Computed values

| formula | functional | reaction entropy at 298 K and 1 bar [J/(mol K)] | zero-point contribution to the reaction enthalpy [kJ/mol] |
|---|---|---|---|
| the gas-phase abstraction Si(CH3)3(N(CH3)2) + F → Si(CH3)3(N(CH2)(CH3)) + HF | ωB97X-D3(BJ) | 25.4 | -11.5 |